Computed values

monoclinic MgZn5Ga6 (P2/m, #10)
functional: r²SCAN
ρλ product along the least favorable axis: 8.38 ×10⁻¹⁶ Ω m²

monoclinic Ba2Mg3Ag2 (C2/m, #12)
functional: r²SCAN
ρλ product along the least favorable axis: 29.5 ×10⁻¹⁶ Ω m²
current spin polarization: -5 %

orthorhombic Sr2AuIn3 (Fmmm, #69)
functional: r²SCAN
ρλ product along the least favorable axis: 31.2 ×10⁻¹⁶ Ω m²

rhombohedral AgTi4Se8 (R-3m, #166)
functional: r²SCAN
ρλ product along the least favorable axis: 470 ×10⁻¹⁶ Ω m²
current spin polarization: 77 %

tetragonal La2ScAs2 (P4/mbm, #127)
functional: r2SCAN+rVV10
ρλ product along the least favorable axis: 24.8 ×10⁻¹⁶ Ω m²
current spin polarization: 20 %

tetragonal YRh5InAs2 (P4/mmm, #123)
functional: r²SCAN
ρλ product along the least favorable axis: 31.4 ×10⁻¹⁶ Ω m²

monoclinic Sr3Mg2Bi4 (C2/m, #12)
functional: r2SCAN+rVV10
ρλ product along the least favorable axis: 272 ×10⁻¹⁶ Ω m²

hexagonal Na3Pd3In2 (P-62m, #189)
functional: r²SCAN
ρλ product along the least favorable axis: 21.4 ×10⁻¹⁶ Ω m²